{"formula": "low-density a-InGaZnO4 (ρ = 5.24 g/cm³)", "case": "In atom (neighbours O at 2.09, 2.11, 2.19, 2.23 and 2.36 Å; nearest metal Ga at 2.90 Å; 2.26 Å from the defect) at an O vacancy (charge +2; the missing O was bonded to 1 In, 1 Ga and 2 Zn; nearest metals In at 2.3 Å, Zn at 2.4 Å, Zn at 2.5 Å, Ga at 2.8 Å and Zn at 3.4 Å)", "xc": "HSE06 ΔSCF on r²SCAN geometries", "remark": "not checked against measurements; a learned potential made the glass; without the cell's charged background, about 0.2 eV higher per unit of positive charge", "core-level In 3d binding-energy shift (relative to its element's mean in the defect-free film) [eV]": 0.95}